{"compound": "p(2×2)-reconstructed Si(100) slab (initially adsorbate-free, tilted dimers) with Br added at a surface density of 13.5 nm⁻²", "system": "recoil ejection of SiBr3 from the surface, kick along the outward normal to the group SiBr3 as a whole, which has 1 Si-Si bond to the surface and whose Si lies 2.04 Å below the highest atom, 1.18 nm² cell at 0 K, one trajectory after a recoil of 2.562 eV, the departing fragment being the kicked atoms with any ligands that hung on them, less any that have broken away", "method": "r²SCAN molecular dynamics", "magnetic moment within the departing fragment's atomic spheres (at 39.58 fs) [μB]": 0.00, "magnetic moment within the departing fragment's atomic spheres (at 83.3 fs) [μB]": 0.00, "magnetic moment within the departing fragment's atomic spheres (at 146.89 fs) [μB]": 0.00, "magnetic moment within the departing fragment's atomic spheres (at 337.68 fs) [μB]": 0.10, "magnetic moment within the departing fragment's atomic spheres (at 476.79 fs) [μB]": 0.09, "magnetic moment within the departing fragment's atomic spheres (at 596.03 fs) [μB]": 0.11}